Simulation summary

Task: estimate the DFT-PBEsol result for a thin (010)-oriented layer of TiInAgS$_{3}$ (about 8 Å thick, orientation given in the ordered crystal's axes, with mercury in place of the outermost indium).
Answer: mean NN distance 2.456 angstrom, distance between the outermost atomic planes 5.845 angstrom and separation between a replacement atom and the closest atom in the rest of the thin film 2.757 angstrom

Q: What does DFT-PBEsol give for a substitutional hafnium impurity at the vanadium site in corundum-type V$_{2}$O$_{3}$ (R$\bar{3}$c) (1-in-16 replacement)?
A: The DOS within ~0.4 eV of E$_{F}$ is 0.555 states/eV per atom, the spin polarisation near the Fermi level is 26.84 %, the net spin magnetization integrated over the cell is 16.09 Bohr magnetons and the max. atomic spin moment m$_{s}$ is 1.042 Bohr magnetons.

Q: What does DFT (LDA) give for an atomically thin sheet of Au$_{3}$TlO$_{6}$ (C2/m) (2 ML)?
A: The VBM depth below vacuum is 6.77 eV.

Q: What does SevenNet-l3i5 (machine-learned potential) give for a substitutional tungsten impurity at the niobium site (3-fold site) in CuNb$_{2}$CS$_{2}$ (P3m1) (1-in-8 replacement)?
A: The energy of substitution is 1.46 eV.

Task: estimate the PET-MAD-S 1.6 (machine-learned potential) result for SiN (Pnnm).
Answer: cell volume per atom 12.5 A^3/atom

Task: estimate the DFT-PBEsol result for the Ir$_{3}$Ru (11$\bar{2}$0) surface (R$\bar{3}$m) (8.1 Å slab).
Answer: DOS within ~0.2 eV of E$_{F}$ 1.257 states/eV per atom

Task: estimate the DFT-PBEsol result for N substituting for O (3-fold site) in MgNi4O8 (R-3m) (12.5% N).
Answer: cell length a 5.603 angstrom, lattice constant c 14.63 angstrom, average distance from the dopant site to its 3 nearest neighbors 1.875 angstrom and per-atom volume change ΔV/V$_{0}$ -1.236 %

Q: What does DFT-PBEsol give for a substitutional selenium impurity at the bromine site in PdCs$_{2}$I$_{2}$Br$_{4}$ (I4/mmm) (1-in-16 replacement) (remark: doubtful)?
A: The energy of substitution is 1.34 eV.

Task: estimate the r²SCAN+D4 result for the Ba$_{2}$SiO$_{4}$ (010) surface (P2$_{1}$/m) (11.4 Å slab).
Answer: VBM depth below vacuum 5.35 eV

Q: What does DFT-HSE06 give for ZrTi2Ir2RhIn3 (Amm2)?
A: The energy of mixing ΔE$_{mix}$ (reference states: Zr$_{3}$Ir$_{2}$RhIn$_{3}$ and Ti$_{3}$Ir$_{2}$RhIn$_{3}$, both in space group P$\bar{6}$2m) is 13.73 meV/atom.

Task: estimate the HSE06+D3 result for SnCu$_{2}$Cl$_{6}$ (R3).
Answer: cell volume per atom 24.2 A^3/atom

Task: estimate the PET-MAD-S 1.6 (machine-learned potential) result for the AlGa$_{2}$Pd$_{4}$Ca (10$\bar{1}$0) surface (R$\bar{3}$m) (6.2 Å slab).
Answer: γ$_{surf}$ 1.35 J m⁻²

Task: estimate the DFT-r2SCAN result for Ir4CuAlGa2 (Amm2).
Answer: ΔH$_{f}$ -0.49 eV per atom

Q: What does DFT-r2SCAN give for Pd$_{6}$Mg$_{2}$B (Fm$\bar{3}$m)?
A: The cell volume per atom is 14.5 A^3/atom.

Q: What does DFT (LDA) give for Ti2Sn (I4/mmm)?
A: The DOS within ~0.4 eV of E$_{F}$ is 1.049 states/eV per atom.

Task: estimate the DFT-HSE06 result for NaICl2 (P63/mmc).
Answer: ΔH$_{f}$ -1.07 eV per atom

Q: What does vdW-DF-cx give for CoZrSi (Pnma)?
A: The DOS within ~0.4 eV of E$_{F}$ is 0.710 states/eV per atom.

Task: estimate the r²SCAN+rVV10 result for the (11-20) surface of CuAlSe2 (R3m) (9.9 Å film).
Answer: CBM depth below vacuum 4.44 eV

Task: estimate the PBEsol+SOC result for the (100) surface of UIrSi3 (I4mm) (4.1 Å film).
Answer: γ$_{surf}$ 1.61 J m⁻²

Task: estimate the PBEsol+SOC result for Ti3Au5 (P4/mmm).
Answer: DOS within ~0.2 eV of E$_{F}$ 0.892 states/eV per atom, max. atomic spin moment m$_{s}$ 0.254 Bohr magnetons and largest magnitude of the atomic orbital moment μ$_{L}$ 0.008 Bohr magnetons

Q: What does DFT-r2SCAN give for FeTeO$_{3}$F (P2$_{1}$/c) (remark: not the ground state)?
A: The max. atomic spin moment m$_{s}$ is 4.050 Bohr magnetons.

Task: estimate the r²SCAN+SOC result for MoTaS$_{2}$Se$_{2}$ (Pmc2$_{1}$).
Answer: DOS within ~0.4 eV of E$_{F}$ 0.446 states/eV per atom

Q: What does DFT-r2SCAN give for a substitutional silicon impurity at the aluminum site (site 3 of 6) in Al$_{3}$GaN$_{3}$P (Cm) (1-in-12 replacement)?
A: The energy of substitution is 2.54 eV.

Q: What does DFT-r2SCAN give for the (110) surface of MnCoPtGa (F-43m) (6.3 Å film) (remark: doubtful: it includes the strain energy of another functional's geometry)?
A: The γ$_{surf}$ is 1.81 J m⁻².

Q: What does DFT-r2SCAN give for a neutral strontium vacancy in Ru$_{2}$SrNaO$_{6}$ (Pmc2$_{1}$) (40-atom supercell, referenced to the pure elements)?
A: The E$_{f}$ is 7.73 eV.

Task: estimate the DFT-HSE06 result for Ba2Sr2SiGe (P-4m2).
Answer: D$_{calc}$ 3.763 g cm⁻³, mean NN distance 3.400 angstrom, mean Si–neighbor distance (8 nearest neighbors) 3.400 angstrom and mean Ge–neighbor distance (8 nearest neighbors) 3.409 angstrom

Q: What does DFT-HSE06 give for Ni substituting for Cu in CoCuSn4 (P4/mmm) (1 in 4)?
A: The DOS within ~0.4 eV of E$_{F}$ is 0.332 states/eV per atom.

Q: What does DFT-PBEsol give for a neutral interstitial oxygen atom in BiCuTlCl$_{6}$ (C2) (simulation box of 27 atoms)?
A: The calculated largest spacing between adjacent energy levels near the Fermi level is 1.960 eV and the calculated energy gap between occupied and unoccupied states is 0.305 eV.

Task: estimate the DFT-r2SCAN result for a neutral selenium vacancy (6-fold site) in YLa$_{6}$Se$_{8}$ (I4/mmm) (simulation box of 30 atoms).
Answer: average outward displacement of the defect's nearest neighbors 0.029 angstrom and maximum host-atom displacement 0.033 angstrom

Task: estimate the DFT-r2SCAN result for a substitutional arsenic impurity at the phosphorus site (next to 4 Ga) in Ga$_{7}$InP$_{8}$ (I$\bar{4}$m2) (1-in-16 replacement).
Answer: cell length a 7.816 angstrom, lattice constant c 11.04 angstrom, average distance from the dopant site to its 4 nearest neighbors 2.447 angstrom and per-atom volume change ΔV/V$_{0}$ 0.706 %

Q: What does PET-OMat-S (machine-learned potential) give for a neutral platinum vacancy (4-fold site) in Pt$_{2}$YGe$_{2}$ (P4/nmm) (30-atom supercell, referenced to the pure elements)?
A: The E$_{f}$ is 1.12 eV.

Q: What does r²SCAN+D3(BJ)-ATM give for a neutral zinc vacancy (next to 2 V and 10 Zn) in Zn$_{7}$V (Fm$\bar{3}$m) (simulation box of 32 atoms)?
A: The DOS within ~0.4 eV of E$_{F}$ is 0.387 states/eV per atom, the spin polarisation near the Fermi level is -13.38 %, the net spin magnetization integrated over the cell is 2.291 Bohr magnetons and the max. atomic spin moment m$_{s}$ is 1.387 Bohr magnetons.